Computed values

formula; case; functional; remark; co-adsorption energy of both molecules before reaction (negative if bound) [eV]; reaction energy (from the separated reactants to the separated products) [eV]; reaction energy (from the separated reactants to the adsorbed products, before desorption) [eV]; desorption energy of the gaseous product [eV]
Si0.5Ge0.5(100)-(2×1) with its dimer atoms each bearing one H; etch step (*Ge)(*GeH)(*Si)SiF + HF(g) + H2O(g) → (*Ge)(*Si)SiF2 + *GeH2 + H2O(g) (HF breaking the Si-Ge dimer bond, with H2O as the proton's relay), at a site where one Si atom starts bonded to F at 1.61, Si at 2.36, Ge at 2.39, Ge at 2.45 Å, 1.22 nm² cell; rev-vdW-DF2//r2SCAN+rVV10; "not checked against measurements; one random arrangement of the alloy"; -0.79; -1.35; -1.53; 0.18